Crystal  Space group  System  Theory  Remark  Result  measured
Nb-Ru compound Nb₃Ru  Fm-3m  neutral interstitial C atom (Cᵢ), periodic cell with 32 atoms  GGA-PBEsol  -  density of states within about 0.4 eV of the Fermi level 0.603 states/eV per atom  -
ordered Hf₀.₅Zr₀.₅V₂  F-43m  neutral vanadium on the Zr site, pure-element reservoirs, 24-atom supercell  r2SCAN+rVV10  doubtful: it includes the strain energy of another functional's geometry  formation energy 0.24 eV  -
orthorhombic silicon(IV) sulfide  -  Cu substituting for Si (CuSi), 1 of 12 replaced  HSE06+D3(BJ)  -  computed widest gap near the Fermi level 2.622 eV; computed gap between filled and empty levels 0.808 eV; net spin moment of the cell 1 μB; largest spin moment on one atom 0.139 μB  -
MgPtIn  F-43m  -  PET-OMat-S (machine-learned potential)  -  lowest optical phonon at the zone centre (negative if imaginary) 127.9 cm⁻¹  -
Nb2WS4Se2  -  Sb substituting for Se in a sheet, 1 in 8  DFT-LDA  doubtful: it includes the strain energy of another functional's geometry  substitution energy 1.65 eV  -
Pt-Ni-Cu compound Pt₂NiCu₉  Cmmm  neutral interstitial B atom (Bᵢ), pure-element reservoirs, 24-atom supercell  HSE  doubtful: it includes the strain energy of another functional's geometry  formation energy 0.29 eV  -
ordered WHf₀.₅Ti₀.₅SiGe₃  C2  -  PET-OMat-S (machine-learned potential)  -  bulk modulus 147 GPa  -
Al₂As₅BIn₂  R3m  neutral vacancy on the In sublattice (VIn) (site 1 of 2), pure-element reservoirs, 40-atom supercell  PET-OMat-S (machine-learned potential)  -  formation energy 1.69 eV  -
Sc4Al3N7  Cm  O substituting for N (site 4 of 7), 1 in 21  HSE  -  computed widest gap near the Fermi level 1.620 eV; computed gap between filled and empty levels 0.000 eV  -
Zr-Au-Ag compound Zr₂AuAg  P4/mmm  neutral interstitial C atom (Cᵢ), periodic cell with 32 atoms  HSE  -  density of states within about 0.4 eV of the Fermi level 0.816 states/eV per atom  -
Hf-Ga compound HfGa₇  Fm-3m  Sn substituting for Ga (SnGa) (next to 12 Ga), 1 of 28 replaced  r²SCAN  -  density of states within about 0.4 eV of the Fermi level 0.453 states/eV per atom  -
Ba-Ca-Mg-In compound BaCa₂Mg₂In₂  R-3m  (11-20) surface, 10.2 Å slab  r²SCAN  -  mean distance to the nearest neighbour 3.112 Å; distance between the film's outermost nuclei 8.127 Å; shortest distance between two atoms 2.857 Å  -
Hf₂NbC₃ (hafnium niobium carbide)  P-3m1  Ti substituting for Hf (TiHf), 1 of 8 replaced  TM  -  density of states within about 0.4 eV of the Fermi level 0.251 states/eV per atom  -
GePb₄Te₅  I4  -  GGA-PBEsol  -  computed smallest direct gap 0.714 eV  -
ramsdellite TiO2  Pnma  Zn substituting for Ti, 1 in 8  HSE  -  computed widest gap near the Fermi level 1.842 eV; computed gap between filled and empty levels 1.842 eV; net spin moment of the cell 2 μB; largest spin moment on one atom 0.679 μB  undoped TiO2 (phase not stated): band gap = 3.0 eV (298 K)
Ge₂Si  C2  -  HSE  -  shortest distance between two atoms other than H 2.377 Å  -